First-principles data

tetragonal Co₂PtPdSi₂ (P4mm, no. 99), +2.25% strain along [110], no Poisson relaxation by HSE06 → lowest zone-center optical phonon frequency (negative if imaginary) 90.14 cm-1
monoclinic Li₅CuO₄ (C2/m, no. 12), -0.5% biaxial strain parallel to (100) by r2SCAN (remark: without LO-TO splitting) → maximum zone-center phonon frequency (no LO-TO splitting) 656 cm-1
WCu2 (I4/mmm), on the lattice of TaCu2 by PBEsol → lowest zone-center optical phonon frequency (negative if imaginary) 134.9 cm-1
FeB-type TiSi (Pnma) by vdW-DF2 → lowest zone-center optical phonon frequency (negative if imaginary) 152.8 cm-1
tetragonal Y₃Ir₂Pd (P4/mmm, no. 123) by PBEsol → ΔHf -0.8 eV atom⁻¹
ThCr2Si2-type SrCo₂Si₂ (I4/mmm, no. 139) by PET-OMat-S (machine-learned potential) → volume 17 Å³ per atom
rhombohedral In₃Ga₄P₄As₃ (R3m, no. 160) by r2SCAN → CBM effective mass 0.06 mₑ
orthorhombic Ta₃Co₅ (Cmmm, no. 65) by SevenNet-0 (machine-learned potential) (remark: doubtful: it relaxed to a cell whose proportions differ from the given one's by over 8%) → ΘD (elastic) 254.9 K